Simulation summary

With DFT-r2SCAN, we obtain for the (103) surface of Mg4CuIn3 (space group P4/mmm) a vacuum work function of 3.86 eV. With DFT-r2SCAN, we obtain for a (001)-oriented BaO₄Pd₂ surface (space group I4₁/a) a vacuum work function of 4.94 eV. Calculations on a (112̄4)-oriented B₄GdTa surface (space group P6/mmm) with DFT-r2SCAN yield a vacuum work function of 3.54 eV. With DFT-r2SCAN, we obtain for the (0001) surface of FeCo3Al2 (space group P-3m1) a vacuum work function of 4.23 eV.